Simulation summary

Formula & Space group & Case & Theory & Remark & Result \\
\hline
orthorhombic CuGe$_{2}$P$_{3}$ & Imm2, no. 44 & neutral Cu vacancy (VCu), supercell size: 30 atoms, reference: pure elements & DFT-LDA & doubtful: it includes the strain energy of another functional's geometry & defect formation energy 1.44 eV \\
monoclinic Sb$_{2}$STe$_{2}$ & P2/m, no. 10 & - & PET-OMat-S+D3(BJ) (machine-learned potential) & - & energy of formation -0.17 eV/atom \\